DFT results

We ran HSE06 on K2CdO2 (space group P21/c) and found that its theoretical least direct gap is 1.85 eV. When FeAsO4 (space group P3121) is calculated with HSE06, the theoretical least direct gap is 4.48 eV and the theoretical band gap with spin-orbit coupling is 4.47 eV.